Simulation summary

With r2SCAN+rVV10, we obtain for an inhibitor layer of 1,2,4-triazole (bound by triazole → C2H3N3*) on clean molybdenum (110) surface (inhibitor coverage 0.7 nm⁻² (molecules), 1.54 nm² cell) a vdW surface coverage fraction of 0.18, a largest opening diameter of 9.2 Å and an average height of each molecule's highest atom above the surface of 2.7 Å.
Calculations on an inhibitor layer of (3-aminopropyl)triethoxysilane (bound by APTES + H* → SiC7H18NO2* + C2H6O) on amorphous SiO2 with 4.1 OH per nm² (1.45 nm² cell, 0.7 molecules per nm²) with r2SCAN+rVV10 (remark: one patch of a glass that a learned potential made; the slab has a lower form) yield a vdW surface coverage fraction of 0.41, a largest opening diameter of 7.9 Å and an average height of each molecule's highest atom above the surface of 3.9 Å.
With r2SCAN+rVV10, we obtain for an inhibitor layer of aniline (bound by aniline → aniline*) on bare Ir(111) (1.59 nm² cell, 0.6 molecules per nm²) a vdW surface coverage fraction of 0.25, a largest opening diameter of 8.2 Å and an average height of each molecule's highest atom above the surface of 2.8 Å.
With r2SCAN+rVV10, we obtain for an inhibitor layer of ethanol (bound by EtOH + OH* → C2H5O* + H2O) on Cu native-oxide surrogate, Cu₂O(100) with 5.6 bridging OH per square nanometer (inhibitor coverage 0.7 nm⁻² (molecules), 1.43 nm² cell) a vdW surface coverage fraction of 0.13, a largest opening diameter of 11.8 Å and an average height of each molecule's highest atom above the surface of 2.8 Å.